We ran PBEsol on Sc$_{4}$Hf$_{2}$TlIn (P4/mmm) (+0.75% biaxial strain in the (001) plane) and found that its density of states within about 0.4 eV of the Fermi energy is 1.002 states/eV per atom, its strain energy per atom is 0.717 meV/atom and its average in-plane normal stress (+ tensile, − compressive) is 0.582 GPa.